Computed values

According to r²SCAN+rVV10, the etch step (*Si)2SiI2 + HI(g) → (*Si)SiI3 + *SiH (HI breaking the Si-Si back bond; once the site has reacted with 1 HI) on Si(111), with one H on each top Si atom (1.15 nm² cell) (remark: not checked against measurements) has an E<sub>ads</sub> = E(surface + reactant) − E(surface) − E(reactant) of -0.24 eV and a reaction energy ΔE at the best site identified (product minus isolated reactants) of -0.28 eV.
According to rev-vdW-DF2//r²SCAN+rVV10, the etch step *Mg + *OH + HF(g) → *Mg-F + H2O(g) (HF turning OH into H2O) on hydroxylated MgO(111), with 13.1 bridging OH per nm² (0.91 nm² cell) (remark: not checked against measurements) has an E<sub>ads</sub> = E(surface + reactant) − E(surface) − E(reactant) of -0.85 eV, a reaction energy from separated reactants to separated products of -0.92 eV, a final-state energy relative to the separated reactants (products still adsorbed) of -1.49 eV and a desorption energy of the gas-phase product of 0.57 eV.
According to HSE06-D3(BJ)//r²SCAN+rVV10 with a ωB97M-V cluster correction, the reaction Ga-O-H* + SiMe3(NMe2) → Ga-O-SiMe3* + HNMe2 (next cycle's ligand exchange; following O-H* + GaMe3 → O-GaMe2* + CH4 and then O-GaMe2* + H2O → O-GaMe(OH)* + CH4 and then O-GaMe(OH)* + H2O → O-Ga(OH)2* + CH4; the grafted Ga is bonded to one O and one OH of the surface) on α-cristobalite SiO<sub>2</sub>(101) slab with 4.9 single Si–OH groups per square nanometer of surface (cell area 1.63 nm²) (remark: not checked against measurements; includes a rearrangement of the surface; the starting surface has a lower form) has an E(pre-reaction complex) − E(surface) − E(gas-phase reactant) of -1.47 eV.
At the HSE06-D3(BJ)//r²SCAN+rVV10 with a ωB97M-V cluster correction level, the reaction O-H* + Ta(NMe2)5 → O-Ta(NMe2)4* + HNMe2 (first ligand exchange) on OH/H-terminated Ge(100)-(2×1), one of each per dimer, with all OH groups on the same side of the dimer row (1.28 nm² supercell) (remark: not checked against measurements) shows an adsorption energy before reaction, E(adsorbed) − E(separated) of -1.16 eV, a reaction energy from separated reactants to separated products of -1.42 eV, a reaction energy excluding product desorption (separated reactants to adsorbed products) of -2.46 eV and an E<sub>des</sub> of the gaseous product of 1.04 eV.
According to r²SCAN+rVV10, the ligand transfer F* + HI → I* + HF, which hands I to a top Li atom (originally bonded to 5 F) on LiF surface with (100) orientation (1.18 nm² supercell) (remark: not checked against measurements) has an E<sub>ads</sub> of the reactant prior to reaction (more negative = stronger binding) of -0.26 eV.
According to HSE06-D3(BJ)//r²SCAN+rVV10 with a CCSD(T) cluster correction, the etch step (*N)2(*NH)Si(CF3) + HCl(g) → (*N)2(*NH)SiCl + CHF3(g) (HCl replacing CF3) on (0001)-oriented β-Si<sub>3</sub>N<sub>4</sub> covered by NH<sub>2</sub> and NH species at respective areal densities of 6.0 and 6.0 per nm² (cell area 1.50 nm²) (remark: not checked against measurements; a proton is already shared or passed in the adsorbed state) has an E<sub>ads</sub> = E(surface + reactant) − E(surface) − E(reactant) of -0.93 eV.
At the r²SCAN+rVV10 level, the etch step CHF3(g) → CHF (on 4 Nb) + 2 F (each on 3 Nb) (CHF3 breaking its C-F bond) on adsorbate-free Nb(110) (1.23 nm² supercell) (remark: not checked against measurements) shows an E<sub>ads</sub> of the reactant prior to reaction (more negative = stronger binding) of -0.21 eV and a ΔE from the separated reactants to the product of -5.40 eV.
At the RPBE//r²SCAN+rVV10 level, the etch step HBr(g) → Br (on 2 La) + H (on 1 O), with the surface's La-O formed (HBr splitting its H-Br bond, starting over La and O) on pristine hexagonal La<sub>2</sub>O<sub>3</sub>(0001) (1.20 nm² supercell) (remark: not checked against measurements) shows an E<sub>ads</sub> of the reactant prior to reaction (more negative = stronger binding) of 0.05 eV and a ΔE from the separated reactants to the product of -1.36 eV.